When a freestanding 0.78-nm-thick (001)-oriented thin film of MoSi2 (molybdenum disilicide) (I4/mmm, no. 139) (6 atomic layers, Si termination top and bottom, bulk-truncated d12(Si–Mo) = 1.29 Å, ordered Cl adatoms (9.7 nm⁻²) on the top face only, 300 K, I ∥ [010]) is calculated with r²SCAN (remark: not checked against measurements; the adsorbed atoms are so close that they probably repel and overlap), the ballistic Landauer conductance per width is 5.01 G₀/nm, the area-normalized ballistic conductance is 0.497 ×10¹⁵ S/m², the specific ballistic conductance (G/A) divided by its bulk value is 4.59 and the CRTA conductivity divided by the bulk value at identical τ is 3.19.
When AlEt3 adsorbed on hydroxylated monoclinic HfO2(-111), with 2.3 terminal OH and 2.3 bridging OH per nm² (intact molecule, surface coverage 0.76 nm^-2) is calculated with r2SCAN+rVV10 (remark: not checked against measurements; counts from the monomer, though the vapour can be largely dimers; a bond of the surface opens), the binding energy to the surface (negative if bound) is -2.25 eV.
We ran transition-state theory with Eckart tunneling on r2SCAN-D4//ωB97X-D3(BJ) on the gas-phase silylation Ir(C2H4)2Cp + SiH4 → Ir(C2H4)2(SiH3) + CpH (remark: not checked against measurements) and found that its common logarithm of the high-pressure limiting rate coefficient in cm³ molecule⁻¹ s⁻¹ at 100 °C is -27.2, its common logarithm of the high-pressure limiting rate coefficient in cm³ molecule⁻¹ s⁻¹ at 200 °C is -24.3, its common logarithm of the high-pressure limiting rate coefficient in cm³ molecule⁻¹ s⁻¹ at 300 °C is -22.4 and its common logarithm of the high-pressure limiting rate coefficient in cm³ molecule⁻¹ s⁻¹ at 400 °C is -21.0.
When the reaction Cl* + H* → HCl(g) (recombinative desorption) at neighbouring atoms of two dimers in one row (Ge-Cl and Ge-H) on otherwise unpassivated Si(001)-(2×1) with Ge in the topmost layer (2.36 nm² simulation cell) is calculated with rev-vdW-DF2//r2SCAN+rVV10 (remark: not checked against measurements), the overall reaction energy, products separated is 1.50 eV, the energy change of reaction up to the adsorbed products is 1.11 eV and the ΔE_des of the gaseous product is 0.39 eV.
We ran RPBE + dilute-defect thermodynamics on W on Si's site in W5Si3 (I4/mcm) (the 4a Si site) (remark: not checked against measurements) and found that its effective defect formation energy in the stoichiometric compound at low temperature is 1.29 eV.
When the gas-phase dissociative electron attachment e⁻ + AcOtBu → tBu⁻ + OAc (parent molecule: tert-butyl acetate) is calculated with r2SCAN-D4//ωB97X-D3(BJ) (remark: not checked against measurements), the thermodynamic threshold energy at 0 K is 3.40 eV.
When the gas-phase ion-pair formation e⁻ + SnH2Et → SnH2⁻ + C2H5⁺ + e⁻ is calculated with CCSD(T)//ωB97X-D3(BJ) (remark: not checked against measurements), the thermodynamic threshold energy at 0 K is 8.47 eV.
We ran B2GP-PLYP-D3(BJ)//ωB97X-D3(BJ) on the gas-phase dissociative electron attachment e⁻ + BOI → BO⁻ + I (remark: not checked against measurements) and found that its thermodynamic threshold energy at 0 K is 1.14 eV.
We ran ωB97M-V/SMD//B3LYP-D4 with no outer waters on the reaction [In(NH3)4(H2O)2]³⁺ + NH3 ⇌ [In(NH3)5(H2O)]³⁺ + H2O in aqueous solution (remark: this method missed its lab check; the method's mean absolute error on like measurements is 8.1 log units) and found that its log K for binding at 25 °C is 3.9 and its standard Gibbs free energy change for the reaction at 25 °C is -22.5 kJ mol⁻¹.
When a self-trapped-hole peroxide center with net charge +2 in amorphous In-Zn mixed oxide ([In]:[Zn] = 2:1) (at most a few Å from an O site at E_VBM, starting coordination 4 × Zn (r = 1.90, 1.91, 1.98, 2.11 Å)) is calculated with HISS (remark: a learned potential made the glass; not checked against measurements, and a related check on crystals missed; one site in one model), the trap depth Ec − Et (+2/0) is 1.71 eV and the trap level Et − Ev (+2/0) is 1.12 eV.
We ran r2SCAN+rVV10 on rescaled rev-vdW-DF2 geometries on Ni/Si-terminated NiSi(111) with one Ni atom 1.7 Å below the surface replaced by Zr (cell edges b₀ < a₀ < c₀, Zr sits off the site in the optimized structure) (remark: the same calculation in rev-vdW-DF2 missed its lab check on pure metals; a whole plane shifted sideways, so it may depend on the slab's size; metastable, as a structure with a displaced host atom lies lower) and found that its Zr-on-Ni substitutional formation energy E_form with chemical potentials from the elemental solids (Ni ferromagnetic) is 0.63 eV.
We ran r2SCAN+rVV10 on a gain peak (mostly the antisymmetric C-H stretch of CH3 bonded to Si) in the infrared difference spectrum (after less before, reacting groups only, field normal to the surface, 20 cm-1 line width) of the step Si-H* + SiMe3(NMe2) → Si-SiMe3* + HNMe2 on H-passivated Si(111) surface with one H bonded to each top-layer Si (slab model with a cell area of 1.2 nm²) (remark: the product may have lower forms) and found that its wave number (harmonic) is 3092 cm⁻¹.
When the gas-phase dissociation SiCl2(NHtBu)⁻ → SiCl2⁻ + NHtBu is calculated with ωB97M-V//ωB97X-D3(BJ) (remark: not checked against measurements), the ΔE of dissociation at 0 K is 3.68 eV.
When a Zn atom (bonded to 3 O and 1 H; to 4 O without the defect; 1.83 Å from the defect) at interstitial H (charge -1; as H on metal; nearest metals Ga at 1.7 Å, Zn at 1.8 Å, Zn at 2.1 Å, Zn at 3.3 Å and Ga at 3.7 Å) in amorphous InGaZnO4 of low density (5.53 g/cm³) is calculated with r²SCAN (remark: such values missed their lab check; a learned potential made the glass; usually not the lowest form at this charge; includes a lasting rearrangement of the glass), the ⁶⁷Zn quadrupole coupling C_Q (eQV_zz/h) is 30.5 MHz and the EFG tensor asymmetry is 0.57.
When Ru(cyclo[CH2CHCHCHCHCH])(CO)3 adsorbed on Ru(0001) precovered with 7.5 CO per nm² (periodic surface cell of 1.59 square nanometres) is calculated with optB88-vdW//rev-vdW-DF2 (remark: the same calculation in rev-vdW-DF2 missed its lab check on clean surfaces; an adsorbed state may be short-lived; it binds differently on the clean surface), the change in adsorption energy relative to the clean surface (positive = weaker binding) is 0.77 eV.
When a Zn atom (neighbours O at 1.90, 2.00, 2.07 and 2.07 Å; nearest metal In at 2.87 Å; 2.81 Å from the defect) at interstitial H (charge 0; as H on metal; nearest metals Zn at 1.9 Å, Zn at 2.8 Å, Zn at 3.0 Å, In at 3.0 Å and In at 3.1 Å) in indium zinc oxide (amorphous, 5 In per 1 Zn) is calculated with LAK on r2SCAN geometries (remark: a learned potential made the glass; this form is never the stable one in HSE06), the s contribution to the local spin moment in the PAW sphere is -0.002 electrons, the p component of the local spin magnetization in the PAW sphere is -0.002 electrons and the nd↑ − nd↓ in the atom's PAW sphere is 0.000 electrons.